Ga<sub>16</sub>Ir<sub>3</sub>La<sub>4</sub> [P4/mmm] by r²SCAN -> colour CIELAB (L*) 80, colour CIELAB (a*) 0.00, colour CIELAB (b*) 3, colour CIELAB (C*) 3
BiYS [P4/nmm] by r2SCAN+rVV10 -> colour CIELAB (L*) 71, colour CIELAB (a*) 18, colour CIELAB (b*) 12, colour CIELAB (C*) 21
Ir<sub>6</sub>NbMg<sub>5</sub> [Immm] by r²SCAN -> colour CIELAB (L*) 78, colour CIELAB (a*) 0.00, colour CIELAB (b*) 2, colour CIELAB (C*) 2
AlCu<sub>6</sub>Y<sub>12</sub> [Im-3] by r²SCAN -> colour CIELAB (L*) 78, colour CIELAB (a*) 0.00, colour CIELAB (b*) 2, colour CIELAB (C*) 2
Fe<sub>2</sub>Sr<sub>3</sub>GeO<sub>9</sub> [P-3m1] by r2SCAN+U -> colour CIELAB (L*) 47, colour CIELAB (a*) 9, colour CIELAB (b*) -16, colour CIELAB (C*) 18
Pd<sub>6</sub>ScSb<sub>2</sub> [C2/m] by r²SCAN -> colour CIELAB (L*) 75, colour CIELAB (a*) 3, colour CIELAB (b*) 1, colour CIELAB (C*) 3
AlGa<sub>2</sub>PdLa [I-4m2] by r²SCAN -> colour CIELAB (L*) 76, colour CIELAB (a*) 0.00, colour CIELAB (b*) -1, colour CIELAB (C*) 1
Pt<sub>3</sub>Mo [P4/mmm] by r²SCAN -> colour CIELAB (L*) 86, colour CIELAB (a*) 2, colour CIELAB (b*) 1, colour CIELAB (C*) 2
GaAg<sub>2</sub>La<sub>3</sub> [P4/mmm] by r²SCAN -> colour CIELAB (L*) 79, colour CIELAB (a*) 0.00, colour CIELAB (b*) 4, colour CIELAB (C*) 4
Ag<sub>3</sub>Ca<sub>5</sub> [P6<sub>3</sub>/mcm] by r²SCAN -> colour CIELAB (L*) 91, colour CIELAB (a*) 0.00, colour CIELAB (b*) 7, colour CIELAB (C*) 7
Au<sub>2</sub>CaP [Cm] by r²SCAN -> colour CIELAB (L*) 66, colour CIELAB (a*) 0.00, colour CIELAB (b*) -18, colour CIELAB (C*) 18
Au<sub>2</sub>YLa<sub>2</sub> [P4/mbm] by r²SCAN -> colour CIELAB (L*) 81, colour CIELAB (a*) 2, colour CIELAB (b*) 4, colour CIELAB (C*) 4
Sr2Ag6Zn [P-3m1] by r²SCAN -> colour CIELAB (L*) 90, colour CIELAB (a*) -2, colour CIELAB (b*) 4, colour CIELAB (C*) 4
Pd<sub>3</sub>SrSi<sub>2</sub> [Imma] by r²SCAN -> colour CIELAB (L*) 73, colour CIELAB (a*) -7, colour CIELAB (b*) 2, colour CIELAB (C*) 7
cubic Laves phase lanthanum dialuminide [Fd-3m] by r²SCAN -> colour CIELAB (L*) 82, colour CIELAB (a*) -4, colour CIELAB (b*) 1, colour CIELAB (C*) 4
Al<sub>3</sub>Ga<sub>4</sub>Sr [P4/mmm] by r²SCAN -> colour CIELAB (L*) 86, colour CIELAB (a*) 1, colour CIELAB (b*) 1, colour CIELAB (C*) 1
ordered Sc<sub>2</sub>Mg<sub>0.5</sub>Zn<sub>0.5</sub>Al [R-3m] by r²SCAN -> colour CIELAB (L*) 80, colour CIELAB (a*) 0.00, colour CIELAB (b*) 2, colour CIELAB (C*) 2
Bi<sub>12</sub>Pt<sub>4</sub>Sr [Im-3] by r2SCAN+rVV10 -> colour CIELAB (L*) 82, colour CIELAB (a*) -1, colour CIELAB (b*) 3, colour CIELAB (C*) 3
InAuMg<sub>3</sub> [C2/m] by r²SCAN -> colour CIELAB (L*) 88, colour CIELAB (a*) -2, colour CIELAB (b*) -2, colour CIELAB (C*) 3
Ba<sub>6</sub>SeS<sub>3</sub>Br<sub>2</sub> [C2/m] by r2SCAN+rVV10 -> colour CIELAB (L*) 23, colour CIELAB (a*) -4, colour CIELAB (b*) -19, colour CIELAB (C*) 20
SrC18 [P-62m] by r2SCAN+rVV10 -> colour CIELAB (L*) 52, colour CIELAB (a*) 12, colour CIELAB (b*) 11, colour CIELAB (C*) 16
Ca3Mg2Au2P4 [P-3m1] by r²SCAN -> colour CIELAB (L*) 69, colour CIELAB (a*) -8, colour CIELAB (b*) 2, colour CIELAB (C*) 8
Y<sub>4</sub>CTe<sub>2</sub>S [P2/m] by r²SCAN -> colour CIELAB (L*) 62, colour CIELAB (a*) 0.00, colour CIELAB (b*) 5, colour CIELAB (C*) 5
V4W3Rh [Pmmm] by r²SCAN -> colour CIELAB (L*) 82, colour CIELAB (a*) 3, colour CIELAB (b*) 4, colour CIELAB (C*) 5
Pt<sub>4</sub>TiCa<sub>2</sub>Ge<sub>3</sub> [P-4m2] by r²SCAN -> colour CIELAB (L*) 76, colour CIELAB (a*) -3, colour CIELAB (b*) 3, colour CIELAB (C*) 4
Au<sub>7</sub>Pt<sub>5</sub>Sr [Imm2] by r²SCAN -> colour CIELAB (L*) 79, colour CIELAB (a*) 1, colour CIELAB (b*) 5, colour CIELAB (C*) 5
Ti8Rh3Pd [P4/mmm] by r²SCAN -> colour CIELAB (L*) 83, colour CIELAB (a*) -3, colour CIELAB (b*) 7, colour CIELAB (C*) 7
SnCu<sub>2</sub>Pd<sub>5</sub> [I4/mmm] by r²SCAN -> colour CIELAB (L*) 81, colour CIELAB (a*) 1, colour CIELAB (b*) 7, colour CIELAB (C*) 7
Ru<sub>4</sub>VSc<sub>3</sub> [P4/mmm] by r²SCAN -> colour CIELAB (L*) 80, colour CIELAB (a*) -1, colour CIELAB (b*) 3, colour CIELAB (C*) 3
YNi2Ga5 [Immm] by r²SCAN -> colour CIELAB (L*) 80, colour CIELAB (a*) -1, colour CIELAB (b*) 2, colour CIELAB (C*) 3
Au<sub>3</sub>PtBa<sub>2</sub>Ge<sub>4</sub> [P-4m2] by r²SCAN -> colour CIELAB (L*) 79, colour CIELAB (a*) -8, colour CIELAB (b*) 10, colour CIELAB (C*) 13
ZnNiY<sub>2</sub>C [P4/mmm] by r²SCAN -> colour CIELAB (L*) 77, colour CIELAB (a*) -6, colour CIELAB (b*) 1, colour CIELAB (C*) 6